Computed values

Crystal, Case, Functional, Remark, "Log10 of the net rate per site in s⁻¹, ignoring competing reactions (150 °C)", "Log10 of the net rate per site in s⁻¹, ignoring competing reactions (250 °C)", "Log10 of the net rate per site in s⁻¹, ignoring competing reactions (350 °C)"
amorphous SiO2 surface bearing 4.1 OH groups per nm², "reaction O-H* + Mo(cht)(CO)3 → O-Mo(CO)3(cht·H)* (Mo(cht)(CO)3 = tricarbonyl(cycloheptatriene)molybdenum) at a full inhibitor layer of bis(dimethylamino)dimethylsilane (bound by SiMe2(NMe2)2 + H* → SiC4H12N* + C2H7N; 2.1 per nm²), less one molecule per cell,, cell footprint 1.45 nm², gas pressure set to 10 Pa", transition-state theory on HSE06-D3(BJ)//r2SCAN+rVV10, "not checked against measurements; a lower path may exist; one patch of a glass that a learned potential made; the product can fall back, so it assumes a further step that takes 1 s; the reference layer relaxed to a lower form; the slab has a lower form; with estimated vibrations", -12.8, -13.0, -13.2